compound & symmetry & case & method & volume per atom [Å^3/atom] \\
\hline
triclinic AgCuCdSnSeS$_{3}$ & #1 & -3% (010) biaxial strain & r2SCAN+D3(BJ)-ATM & 23 \\
tetragonal strontium gold indium germanide SrAuIn$_{2}$Ge & #107 & - & SevenNet-l3i5 (machine-learned potential) & 26 \\